Simulation summary

Calculations on an O-vacancy defect with 2 added H near the interface of amorphous HfO2 on amorphous SiO2, model 2 (d_int = 0.3 Å (in a-HfO2, from interface #1)) with TASK (remark: one site in one model; the passivant doesn't stay bonded at the defect; includes a wider rearrangement of the stack; an unsure charge correction; its depth differs with its charge; the same calculation in HSE06 missed its lab check) yield a transition level above valence band of amorphous HfO2 (+4/+2) of 2.41 eV.